Task: estimate the DFT (r2SCAN) result for an H atom (of a hydroxyl; nearest O at 0.973 and 2.47 Å; its O has Ga at 1.93 Å (which has 4 O), Ga at 1.95 Å (4 O)) at an O vacancy with two H 3.4 and 5.8 Å away (charge +2; as one H on metal and a hydroxyl; the missing O was bonded to 2 Ga and 1 Zn; the metals nearest to the vacant site are Ga at 1.7 Å, Ga at 2.0 Å, Zn at 2.2 Å, Ga at 3.3 Å and Zn at 3.4 Å) in amorphous GaZnO_x (Ga/Zn = 2/1) (remark: such values missed their lab check, which had only other elements; a learned potential made the glass; includes a lasting rearrangement of the glass).
Answer: ²H quadrupole coupling constant C_Q 0.280 MHz and ηQ 0.09

Q: What does DFT (r2SCAN) give for an H atom (of a hydroxyl; nearest O at 1.003 and 1.63 Å; its O has In at 2.20 Å (which has 5 O), In at 2.22 Å (5 O), In at 2.40 Å (6 O)) at interstitial H (charge +1; as a hydroxyl; nearest metals In at 2.6 Å, Ga at 2.7 Å, In at 2.7 Å, In at 2.8 Å and In at 2.8 Å) in amorphous In-Ga-Zn oxide (In:Ga:Zn = 3:1:1) (remark: such values missed their lab check, which had only other elements; a learned potential made the glass)?
A: The ²H quadrupole coupling constant C_Q is 0.184 MHz and the ηQ is 0.09.

Task: estimate the HSE06 on r2SCAN geometries result for an H atom (of a hydroxyl; nearest O at 1.014 and 1.61 Å; its O has Zn at 2.05 Å (which has 5 O), Zn at 2.09 Å (5 O), In at 2.27 Å (6 O)) at interstitial H (charge -1; as a hydroxyl; nearest metals Zn at 2.2 Å, In at 2.4 Å, In at 2.6 Å, Zn at 2.7 Å and Zn at 2.8 Å) in amorphous multicomponent oxide with In, Ga and Zn cations in a mole ratio of 2:1:3 (remark: such values missed their lab check, which had only other elements; a learned potential made the glass; it may ionize in a larger cell; metals trap two of the electrons, and in HSE06 such forms are almost never as stable as charge +1).
Answer: ²H quadrupole coupling constant C_Q 0.158 MHz and ηQ 0.09

Task: estimate the HSE06 on r2SCAN geometries result for an H atom (neighbours In at 1.88 Å (which has 4 O), Zn at 2.00 Å (4 O), In at 2.24 Å (5 O); nearest O at 2.51 and 2.54 Å) at interstitial H (charge -1; as H on metal; nearest metals In at 1.9 Å, Zn at 2.0 Å, In at 2.2 Å, In at 3.2 Å and In at 3.2 Å) in amorphous InZnO_x (In/Zn = 1/2) (remark: such values missed their lab check, which had only other elements; a learned potential made the glass; usually not the lowest form at this charge; the sign means little, as η is near 1).
Answer: ²H quadrupole coupling constant C_Q 0.034 MHz and ηQ 0.95

Q: What does DFT (r2SCAN) give for an H atom (neighbours Zn at 1.59 Å (which has 3 O), Ga at 1.87 Å (3 O); nearest O at 2.40 and 2.78 Å; H at 2.19 Å) at an O vacancy holding two H (charge 0; as two H on metals; the missing O was bonded to 2 Ga and 1 Zn; nearest metals Ga at 1.8 Å, Ga at 1.9 Å, Zn at 2.4 Å, Zn at 2.6 Å and Ga at 3.4 Å) in amorphous GaZnO_x (Ga/Zn = 1/1) (remark: such values missed their lab check, which had only other elements; a learned potential made the glass; includes a lasting rearrangement of the glass)?
A: The ²H quadrupole coupling constant C_Q is 0.070 MHz and the ηQ is 0.23.

Task: estimate the DFT (r2SCAN) result for an H atom (of a hydroxyl; nearest O at 0.992 and 1.73 Å; its O has In at 2.19 Å (which has 6 O), In at 2.20 Å (4 O)) at interstitial H (charge -1; as a hydroxyl; nearest metals In at 2.7 Å, In at 2.8 Å, In at 2.8 Å, In at 3.0 Å and In at 3.0 Å) in amorphous multicomponent oxide with In, Ga and Zn cations in a mole ratio of 10:1:1 (remark: such values missed their lab check, which had only other elements; a learned potential made the glass; metals trap two of the electrons, and in HSE06 such forms are almost never as stable as charge +1; includes a lasting rearrangement of the glass).
Answer: ²H quadrupole coupling constant C_Q 0.213 MHz and ηQ 0.06

Q: What does HSE06 on r2SCAN geometries give for an H atom (neighbours Ga at 1.80 Å (which has 4 O), Ga at 1.81 Å (4 O); nearest O at 2.51 and 2.54 Å; H at 2.26 Å) at an O vacancy holding two H (charge +2; as one H on metal and a hydroxyl; the missing O was bonded to 1 In and 2 Ga; nearest metals Ga at 1.8 Å, Ga at 1.9 Å, In at 2.3 Å, Ga at 3.1 Å and Ga at 3.3 Å) in amorphous InGaO_x (In/Ga = 1/5) (remark: such values missed their lab check, which had only other elements; a learned potential made the glass)?
A: The ²H quadrupole coupling constant C_Q is 0.066 MHz and the ηQ is 0.06.

Q: What does LAK on r2SCAN geometries give for an H atom (of a hydroxyl; nearest O at 0.974 and 2.04 Å; its O has Ga at 2.04 Å (which has 5 O), Zn at 2.19 Å (5 O), In at 2.21 Å (7 O)) at interstitial H (charge +1; as a hydroxyl; nearest metals Zn at 2.3 Å, Ga at 2.4 Å, In at 2.6 Å, Ga at 3.0 Å and In at 3.0 Å) in amorphous In-Ga-Zn oxide (In:Ga:Zn = 3:2:1) (remark: such values missed their lab check, which had only other elements; a learned potential made the glass)?
A: The ²H quadrupole coupling constant C_Q is 0.270 MHz and the ηQ is 0.06.

Task: estimate the LAK on r2SCAN geometries result for an H atom (neighbours In at 1.80 Å (which has 5 O); nearest O at 2.62 and 2.85 Å) at an O vacancy holding one H (charge +1; as H on metal; the missing O was bonded to 4 In; nearest metals In at 2.0 Å, In at 2.4 Å, In at 2.5 Å, In at 2.6 Å and In at 3.4 Å) in amorphous In2O3 (remark: such values missed their lab check, which had only other elements; a learned potential made the glass).
Answer: ²H quadrupole coupling constant C_Q 0.053 MHz and ηQ 0.09

Q: What does LAK on r2SCAN geometries give for an H atom (of a hydroxyl; nearest O at 0.979 and 1.76 Å; its O has Zn at 1.98 Å (which has 4 O), Zn at 2.15 Å (4 O), In at 2.16 Å (5 O)) at interstitial H (charge -1; as a hydroxyl; nearest metals Zn at 2.3 Å, Zn at 2.4 Å, Zn at 2.5 Å, In at 2.9 Å and Zn at 2.9 Å) in amorphous multicomponent oxide with In, Ga and Zn cations in a mole ratio of 5:1:6 (remark: such values missed their lab check, which had only other elements; a learned potential made the glass; it may ionize in a larger cell; metals trap two of the electrons, and in HSE06 such forms are almost never as stable as charge +1; includes a lasting rearrangement of the glass)?
A: The ²H quadrupole coupling constant C_Q is 0.250 MHz and the ηQ is 0.03.

Task: estimate the HSE06 on r2SCAN geometries result for an H atom (neighbours Zn at 1.82 Å (which has 3 O), Zn at 1.87 Å (3 O), In at 1.97 Å (5 O); nearest O at 2.70 and 2.73 Å) at an O vacancy holding two H (charge 0; as two H on metals; the missing O was bonded to 1 In and 3 Zn; nearest metals Zn at 1.8 Å, In at 1.9 Å, Zn at 2.0 Å, Zn at 3.2 Å and Zn at 3.2 Å) in low-density amorphous structure of InGaZnO4 at 4.75 grams per cubic centimetre (remark: such values missed their lab check, which had only other elements; a learned potential made the glass; includes a lasting rearrangement of the glass).
Answer: ²H quadrupole coupling constant C_Q -0.042 MHz and ηQ 0.78

Task: estimate the DFT (r2SCAN) result for an H atom (of a hydroxyl; nearest O at 0.982 and 2.87 Å; its O has Zn at 1.98 Å (which has 4 O), Zn at 2.01 Å (4 O), Zn at 2.07 Å (4 O); H at 1.53 Å) at two interstitial H from a split H2 (charge 0; as one H on metal and a hydroxyl; the metals nearest to either H are Zn at 1.7 Å, Zn at 1.7 Å, Zn at 2.3 Å, Zn at 2.4 Å and Zn at 2.6 Å) in amorphous InZnO_x (In/Zn = 1/5) (remark: such values missed their lab check, which had only other elements; a learned potential made the glass).
Answer: ²H quadrupole coupling constant C_Q 0.248 MHz and ηQ 0.06

Task: estimate the HSE06 on r2SCAN geometries result for an H atom (of a hydroxyl; nearest O at 0.982 and 1.69 Å; its O has In at 2.11 Å (which has 6 O), In at 2.25 Å (5 O), In at 2.26 Å (6 O)) at interstitial H (charge -1; as a hydroxyl; nearest metals Zn at 2.2 Å, In at 2.3 Å, In at 2.6 Å, In at 2.8 Å and In at 3.4 Å) in amorphous InZnO_x (In/Zn = 5/1) (remark: such values missed their lab check, which had only other elements; a learned potential made the glass; it may ionize in a larger cell; metals trap two of the electrons, and in HSE06 such forms are almost never as stable as charge +1).
Answer: ²H quadrupole coupling constant C_Q 0.238 MHz and ηQ 0.04

Task: estimate the HSE06 on r2SCAN geometries result for an H atom (neighbours In at 1.95 Å (which has 5 O), In at 1.97 Å (5 O); nearest O at 2.59 and 2.67 Å) at an O vacancy holding one H (charge +1; as H on metal; the missing O was bonded to 4 In; nearest metals In at 2.2 Å, In at 2.2 Å, In at 2.5 Å, In at 2.6 Å and Ga at 3.6 Å) in amorphous InGaO_x (In/Ga = 2/1) (remark: such values missed their lab check, which had only other elements; a learned potential made the glass).
Answer: ²H quadrupole coupling constant C_Q -0.032 MHz and ηQ 0.85

Q: What does DFT (r2SCAN) give for an H atom (neighbours In at 1.91 Å (which has 5 O), In at 2.02 Å (5 O); nearest O at 2.71 and 2.74 Å) at interstitial H (charge -1; as H on metal; nearest metals In at 1.9 Å, In at 2.0 Å, Zn at 2.9 Å, In at 3.1 Å and In at 3.1 Å) in amorphous In-Zn oxide (In:Zn = 2:1) (remark: such values missed their lab check, which had only other elements; a learned potential made the glass; usually not the lowest form at this charge)?
A: The ²H quadrupole coupling constant C_Q is 0.054 MHz and the ηQ is 0.10.

Task: estimate the DFT (r2SCAN) result for an H atom (of a hydroxyl; nearest O at 0.968 and 2.37 Å; its O has Zn at 1.92 Å (which has 3 O), Zn at 2.06 Å (4 O), Ga at 2.22 Å (6 O)) at an O vacancy holding two H (charge +2; as one H on metal and a hydroxyl; the missing O was bonded to 1 In, 1 Ga and 2 Zn; nearest metals Zn at 1.9 Å, Zn at 2.0 Å, Ga at 2.2 Å, In at 2.4 Å and Ga at 3.5 Å) in amorphous multicomponent oxide with In, Ga and Zn cations in a mole ratio of 1:4:1 (remark: such values missed their lab check, which had only other elements; a learned potential made the glass; the structure isn't a minimum in HSE06).
Answer: ²H quadrupole coupling constant C_Q 0.289 MHz and ηQ 0.03

Q: What does DFT (r2SCAN) give for an H atom (neighbours Zn at 1.67 Å (which has 3 O), Ga at 1.78 Å (4 O); nearest O at 2.37 and 2.56 Å) at an O vacancy holding one H (charge -1; as H on metal; the missing O was bonded to 2 Ga and 1 Zn; nearest metals Ga at 1.4 Å, Ga at 1.8 Å, Zn at 2.8 Å, Ga at 3.2 Å and Ga at 3.3 Å) in amorphous GaZnO_x (Ga/Zn = 5/1) (remark: such values missed their lab check, which had only other elements; a learned potential made the glass; metals trap two of the electrons; the sign means little, as η is near 1)?
A: The ²H quadrupole coupling constant C_Q is 0.041 MHz and the ηQ is 0.98.

Q: What does HSE06 on r2SCAN geometries give for an H atom (of a hydroxyl; nearest O at 0.976 and 1.96 Å; its O has In at 2.18 Å (which has 5 O), In at 2.18 Å (6 O), In at 2.39 Å (6 O)) at interstitial H (charge +1; as a hydroxyl; nearest metals In at 2.5 Å, In at 2.6 Å, In at 2.7 Å, Ga at 2.8 Å and Ga at 2.8 Å) in amorphous In-Ga oxide (In:Ga = 1:1) (remark: such values missed their lab check, which had only other elements; a learned potential made the glass; includes a lasting rearrangement of the glass)?
A: The ²H quadrupole coupling constant C_Q is 0.263 MHz and the ηQ is 0.05.

Task: estimate the LAK on r2SCAN geometries result for an H atom (of a hydroxyl; nearest O at 0.981 and 1.87 Å; its O has Zn at 2.00 Å (which has 4 O), Zn at 2.05 Å (4 O), Zn at 2.34 Å (5 O)) at interstitial H (charge +1; as a hydroxyl; nearest metals Zn at 2.3 Å, Zn at 2.4 Å, Ga at 2.6 Å, Zn at 2.7 Å and Zn at 3.1 Å) in amorphous GaZnO_x (Ga/Zn = 1/2) (remark: such values missed their lab check, which had only other elements; a learned potential made the glass; includes a lasting rearrangement of the glass).
Answer: ²H quadrupole coupling constant C_Q 0.245 MHz and ηQ 0.03

Q: What does HSE06 on r2SCAN geometries give for an H atom (neighbours Zn at 1.67 Å (which has 4 O), In at 2.11 Å (5 O); nearest O at 2.63 and 2.79 Å) at an O vacancy holding one H (charge -1; as H on metal; the missing O was bonded to 2 In, 1 Ga and 1 Zn; nearest metals Ga at 1.8 Å, In at 2.1 Å, In at 2.2 Å, Zn at 2.2 Å and In at 3.5 Å) in amorphous multicomponent oxide with In, Ga and Zn cations in a mole ratio of 5:1:3 (remark: such values missed their lab check, which had only other elements; a learned potential made the glass; it may ionize in a larger cell; metals trap two of the electrons, and in HSE06 such forms are almost never as stable as charge +1)?
A: The ²H quadrupole coupling constant C_Q is 0.064 MHz and the ηQ is 0.07.

Task: estimate the DFT (r2SCAN) result for an H atom (of a hydroxyl; nearest O at 0.982 and 1.80 Å; its O has In at 2.08 Å (which has 6 O), In at 2.29 Å (6 O), In at 2.51 Å (7 O)) at interstitial H (charge +1; as a hydroxyl; nearest metals Zn at 2.5 Å, In at 2.5 Å, Ga at 2.7 Å, In at 2.7 Å and In at 2.9 Å) in amorphous multicomponent oxide with In, Ga and Zn cations in a mole ratio of 2:1:1 (remark: such values missed their lab check, which had only other elements; a learned potential made the glass; includes a lasting rearrangement of the glass).
Answer: ²H quadrupole coupling constant C_Q 0.238 MHz and ηQ 0.08

Task: estimate the LAK on r2SCAN geometries result for an H atom (neighbours Zn at 1.57 Å (which has 3 O), Zn at 1.74 Å (3 O); nearest O at 2.23 and 2.72 Å) at an O vacancy with one H 3.2 Å away (charge -1; as H on metal; the missing O was bonded to 1 In, 1 Ga and 2 Zn; the metals nearest to the vacant site are Ga at 1.5 Å, In at 1.9 Å, Zn at 2.2 Å, In at 3.0 Å and In at 3.6 Å) in amorphous multicomponent oxide with In, Ga and Zn cations in a mole ratio of 2:1:2 (remark: such values missed their lab check, which had only other elements; a learned potential made the glass; metals trap two of the electrons, and in HSE06 such forms are almost never as stable as charge +1).
Answer: ²H quadrupole coupling constant C_Q 0.068 MHz and ηQ 0.58

Q: What does LAK on r2SCAN geometries give for an H atom (of a hydroxyl; nearest O at 0.991 and 1.66 Å; its O has Zn at 1.98 Å (which has 3 O), In at 2.30 Å (6 O), Zn at 2.40 Å (5 O)) at interstitial H (charge -1; as a hydroxyl; nearest metals Zn at 2.3 Å, In at 2.5 Å, Zn at 2.5 Å, Zn at 2.7 Å and In at 3.0 Å) in amorphous In-Zn oxide (In:Zn = 1:1) (remark: such values missed their lab check, which had only other elements; a learned potential made the glass; it may ionize in a larger cell; metals trap two of the electrons, and in HSE06 such forms are almost never as stable as charge +1; includes a lasting rearrangement of the glass)?
A: The ²H quadrupole coupling constant C_Q is 0.208 MHz and the ηQ is 0.13.

Task: estimate the DFT (r2SCAN) result for an H atom (neighbours In at 1.81 Å (which has 5 O), In at 2.23 Å (5 O); nearest O at 2.49 and 2.60 Å) at an O vacancy with one H 2.1 Å away (charge -1; as H on metal; the missing O was bonded to 1 In and 2 Ga; the metals nearest to the vacant site are Ga at 1.6 Å, Ga at 1.6 Å, In at 2.3 Å, Ga at 3.5 Å and Ga at 3.8 Å) in amorphous multicomponent oxide with In, Ga and Zn cations in a mole ratio of 2:3:1 (remark: such values missed their lab check, which had only other elements; a learned potential made the glass; metals trap two of the electrons, and in HSE06 such forms are almost never as stable as charge +1).
Answer: ²H quadrupole coupling constant C_Q 0.041 MHz and ηQ 0.42